First-principles data

HfO2 (P42/nmc) by GW (G₀W₀@PBE) → theoretical min. direct gap 6.368 eV [experimental value: HfO2 (phase not stated): smallest direct gap = 5.9 eV]